Within MS0, the (100) surface of MoCr4 (space group I4/m) (6.5 Å film) (remark: doubtful: it includes the strain energy of another functional's geometry) is found to have a γ<sub>surf</sub> of 3.48 J m-2. rhombohedral Bi<sub>2</sub>ScNaO<sub>6</sub> (space group R3, no. 146) was studied in RS-DDH, where its theoretical largest eigenvalue gap in the neighborhood of the Fermi level equals 2.147 eV and its theoretical gap between the highest occupied and lowest unoccupied levels equals 2.147 eV. Within GGA-PBEsol, Zn substituting for Fe in Mg2Fe3P (space group R-3m) (1 in 12) (remark: not the ground state) is found to have a substitutional energy of 0.12 eV. Within r2SCAN+D3(BJ), the rhombohedral AlPd<sub>4</sub>YMg<sub>2</sub>(11-20) surface (space group R-3m, no. 166) (9.0 Å film) is found to have an electronic DOS in a window of about ±0.2 eV centered on the Fermi energy of 0.450 states/eV per atom. Within HSE, the trigonal Ni<sub>2</sub>YMgSi<sub>2</sub>(11-20) surface (space group P-3m1, no. 164) (6.0 Å film) is found to have an electronic DOS in a window of about ±0.2 eV centered on the Fermi energy of 0.421 states/eV per atom. Within GGA-PBEsol, a Ge-for-I substitution (Ge<sub>I</sub>) (site 2 of 2) in a sheet of InLiI<sub>4</sub>O<sub>12</sub> (1 in 8) is found to have an ionization potential (IP) of 6.99 eV. trigonal Na<sub>15</sub>RbCs<sub>2</sub>As<sub>6</sub> (space group P31m, no. 157) was studied in PET-OMAD-S+D3(BJ) (machine-learned potential), where its volume per atom equals 26.9 A^3/atom. triclinic AlLuZnSeTe<sub>3</sub> (space group P1, no. 1) was studied in GAM, where its volume per atom equals 35.1 A^3/atom. A neutral Ge vacancy in Zr3Ti3Ge2Si (space group P31m) (27-atom cell, from the pure elements) was studied in PET-OMat-S (machine-learned potential), where its formation energy E<sub>f</sub> equals 3.85 eV. A Nb-for-Pt substitution (Nb<sub>Pt</sub>) in L12 AgPt<sub>3</sub> (1 in 24) was studied in optB88-vdW, where its electronic DOS in a window of about ±0.4 eV centered on the Fermi energy equals 0.771 states/eV per atom. cubic HgFr<sub>2</sub>F<sub>6</sub> (space group Fm-3m, no. 225) was studied in HSE (remark: doubtful: the average over energy may be far from the value at the Fermi level itself, and can even change the other way), where its electronic DOS in a window of about ±0.4 eV centered on the Fermi energy equals 0.605 states/eV per atom. The neutral Sn self-interstitial (Sn<sub>i</sub>) in monoclinic SnCl<sub>2</sub> (tin dichloride) (space group C2/m, no. 12) (27-atom cell, Cl-rich) was studied in optB86b-vdW (remark: doubtful: it includes the strain energy of another functional's geometry), where its formation energy E<sub>f</sub> equals 4.78 eV.